Calculated properties

Compound  Symmetry  Case  Functional  Remark  Result
Ta4CN3  P-6m2  (11-20) surface plane, 5.9 Å film  DFT (PBEsol)  -  work function 4.43 eV
Au2Pd3Pt  P4/mmm  -  hybrid DFT (HSE06)  -  calculated band gap 0.00 eV
Ga2CuAsTe2  I-4m2  (100) surface plane, 4.2 Å film  DFT (PBEsol)  -  surface energy 0.43 J/m²
Ru4YLa  F-43m  neutral ruthenium monovacancy (V_Ru), 24-atom cell  DFT (r2SCAN)  -  density of states within about 0.4 eV of the Fermi level 1.158 states/eV per atom
Ta2WAl  P4/mmm  Ge substituting for Al, 1 in 8  MACE-MPA-0 (machine-learned potential)  -  substitution energy -0.04 eV
NbTi3Zr2N6  Pm  neutral antisite zirconium on the titanium sublattice (Zr_Ti) (site 2 of 3), 24-atom cell  DFT (PBEsol)  -  density of states within about 0.4 eV of the Fermi level 0.370 states/eV per atom
PtNaRbF6  P312  neutral fluorine monovacancy (V_F), 27-atom cell  MS-B86bl  -  net spin moment of the cell 1 μB; largest spin moment on one atom 0.605 μB
Pt4V  I4/m  (101) surface plane, 9.8 Å film  DFT (r2SCAN)  -  work function 5.12 eV
potassium bisulfide  Cmcm  sulfur-site phosphorus (P_S), 1 in 8  SCAN  doubtful: it includes the strain energy of another functional's geometry  substitution energy 2.72 eV
delafossite copper(I) gallium oxide  R-3m  copper-site palladium (Pd_Cu), 25% Pd  DFT (PBEsol)  doubtful: the moment doesn't fit the electron count, so bands are partly filled on this k-mesh  net spin moment of the cell 0.515 μB; largest spin moment on one atom 0.160 μB
iridium dioxide  Pa-3  iridium-site zinc (Zn_Ir), 1 in 16  r2SCAN+SOC  -  substitution energy -0.84 eV
Sr2Ba2Se3Te  I4/mmm  -  PET-OMAD-S (machine-learned potential)  -  bulk modulus 39 GPa
Sn3AlAu4Sr2  P-4m2  strontium-site europium (Eu_Sr), 1 in 6  DFT (r2SCAN)  doubtful: it includes the strain energy of another functional's geometry  substitution energy -0.08 eV
HgMnSe2  R-3m  (11-20) surface plane, 5.0 Å film  DFT (r2SCAN)  -  density of states within about 0.2 eV of the Fermi level 0.311 states/eV per atom; spin polarisation near the Fermi level 90.52 %; largest spin moment on one atom 3.742 μB
Ni7Fe  P-6m2  -  DFT (PBEsol)  -  lattice constant a 2.453 Å; lattice constant c 16.08 Å
Au2Sr2PAs  P-6m2  (11-20) surface plane, 8.8 Å film  DFT (PBEsol)  -  electron affinity 3.29 eV